Simulation summary

* ThIr₂Ge₂ [P4/nmm], neutral vacancy on the iridium sublattice (V_Ir) (5-fold site), 40-atom cell: GGA-PBEsol mean density of states in a window of roughly ±0.4 eV centred on EF 0.507 states/eV per atom
* Ir₇Ga [Fm3̄m], nickel substitutional on iridium (Ni_Ir) (next to 12 Ir), 14.3% Ni: r²SCAN mean density of states in a window of roughly ±0.4 eV centred on EF 1.141 states/eV per atom
* Ta₂NbB₄ [P1]: r²SCAN mean density of states in a window of roughly ±0.4 eV centred on EF 0.267 states/eV per atom, enthalpy of mixing ΔH_mix from the Immm end members Ta₃B₄ and Nb₃B₄ -5.094 meV/atom
* Sr₂Pd₄P₃ [I4̄m2], tellurium substitutional on phosphorus (Te_P) (4-fold site), 1 in 15: BEEF-vdW mean density of states in a window of roughly ±0.4 eV centred on EF 0.403 states/eV per atom
* Mg4Bi3 [I-43d], neutral Mg-on-Bi antisite, 28-atom cell: optB86b-vdW mean density of states in a window of roughly ±0.4 eV centred on EF 0.356 states/eV per atom
* HfZrO [P3m1], neutral antisite zirconium on the hafnium sublattice (Zr_Hf), 27-atom cell: r²SCAN mean density of states in a window of roughly ±0.4 eV centred on EF 0.261 states/eV per atom
* Y₅HfN₆ [C2/m], neutral vacancy on the yttrium sublattice (V_Y) (site 1 of 3), 36-atom cell: r²SCAN mean density of states in a window of roughly ±0.4 eV centred on EF 0.014 states/eV per atom
* tetragonal Fe₂B, cadmium substitutional on iron (Cd_Fe), 1 in 16: HISS mean density of states in a window of roughly ±0.4 eV centred on EF 0.225 states/eV per atom, spin polarisation of the electronic states near the Fermi level -0.28 %, M_tot per cell 39.93 μB, largest local spin magnetic moment μ_spin 3.059 μB